DFT results

Ba4Sr3IClF12 (space group P-6) | DD-r2SCANH with spin-orbit coupling | excess of the least direct gap over the band gap by DD-r2SCANH: 0.00 eV
Ba1 P2 Zr1 (space group P63/mmc) | HSE06 | calculated band gap: 0.00 eV